Computed values

## double perovskite PtCoLa<sub>2</sub>O<sub>6</sub>(010) surface, film 5.8 angstroms in thickness
PBEsol results
largest atomic spin magnetic moment: 1.823 μ_B